crystal  space group  case  theory  remark  result
cubic NaCaP  F-43m, #216  -  DFT-LDA  -  theoretical smallest valence-to-conduction band gap at the same k-point 1.913 eV
tetragonal Li2RbPSe4  I-42m, #121  -  DFT (PBEsol)  -  compression modulus 26 GPa
Ge2MnSe4  R-3m  -  DFT (r2SCAN)  -  mean density of states in a window of roughly ±0.2 eV centred on EF 0.381 states/eV per atom; spin polarisation in the vicinity of the Fermi level 49.28 %; largest on-site spin moment 3.922 μB
MgZn2Sc2O6  R3m  -  SevenNet-l3i5 (machine-learned potential)  -  Voigt–Reuss–Hill shear modulus 52.25 GPa; Young's modulus (Voigt–Reuss–Hill average) 139.2 GPa; stiffness matrix element C11 223.7 GPa; stiffness matrix element C12 130.8 GPa; stiffness matrix element C13 79.58 GPa; stiffness matrix element C33 221.0 GPa
monoclinic AsTeS  C2/m, #12  -  DFT (PBEsol)  doubtful: the gap is so narrow that the bands may be inverted  mh* (harmonic average over directions) 0.179 mₑ
rhombohedral CaSrSTe  R3m, #160  -  DD-PBE0  -  theoretical band-gap energy 2.67 eV
tetragonal MnGa2O4  I-4, #82  -  DFT (r2SCAN)  -  highest Γ-point phonon frequency of the simulation cell 724.0 1/cm
monoclinic Ga2AlB2As5  Cm, #8  -  DFT (PBEsol)  -  volume per atom 18.7 A^3/atom
tetragonal ZrTi5Sn2  I4/mmm, #139  -  hybrid DFT (HSE06)  -  compression modulus 120 GPa
ScRuGe  P-62m  -  hybrid DFT (HSE06)  doubtful: it includes the strain energy of another functional's geometry  heat of formation -0.96 eV/atom
tetragonal MgIn2GeN4  I-42m, #121  biaxially strained by -1.5% in the (100) plane  hybrid DFT (HSE06)  -  theoretical band-gap energy 2.00 eV
trigonal CsTiO6Cl  P312, #149  biaxially strained by +2.4% in the (0001) plane  DFT (r2SCAN)  -  lattice parameter along the a axis 5.015 Å; lattice constant c 6.609 Å; D_calc 3.601 g cm⁻³; ⟨dNN⟩ 1.872 Å; shortest Cl–neighbor distance in the first coordination shell 1.689 Å; longest Cl–X distance (X = first-shell neighbor) 1.689 Å